Simulation summary

According to r²SCAN, Cd$_{4}$OF$_{6}$ (space group P4$_{2}$/nmc, tetragonal) (metal: Li) has a reduction potential vs. Li of 2.59 V and a first-step Li uptake capacity of 277 mAh/g.
At the r²SCAN level, MgLi$_{2}$F$_{4}$ (space group Imma, orthorhombic) (metal: Li) shows a reduction potential vs. Li of 0.59 V, a first-step Li uptake capacity of 469 mAh/g, an anodic limit vs. Li of 6.34 V and a gravimetric capacity from lithium released in the initial oxidation step of 469 mAh/g.
According to r²SCAN, copper(II) aluminate (space group I4$_{1}$/amd, tetragonal) has a reduction potential vs. Li of 3.27 V and a first-step Li uptake capacity of 52 mAh/g.
According to r²SCAN+U, LiMn2O4 (space group Imma) (metal: Li) has a reduction potential vs. Li of 3.03 V, a first-step Li uptake capacity of 89 mAh/g, an anodic limit vs. Li of 3.49 V and a gravimetric capacity from lithium released in the initial oxidation step of 148 mAh/g.
According to r²SCAN, lithium orthogermanate (space group Cmcm, orthorhombic) (metal: Li) has a reduction potential vs. Li of 1.11 V, a first-step Li uptake capacity of 652 mAh/g, an anodic limit vs. Li of 3.27 V and a gravimetric capacity from lithium released in the initial oxidation step of 326 mAh/g.
At the r²SCAN+rVV10 level, ilmenite (iron titanium trioxide) (metal: Li) shows a reduction potential vs. Li of 2.20 V and a first-step Li uptake capacity of 353 mAh/g.
At the r²SCAN level, TiPdF$_{8}$ (space group Imm2, orthorhombic) (metal: Li) shows a reduction potential vs. Li of 6.04 V and a first-step Li uptake capacity of 58 mAh/g.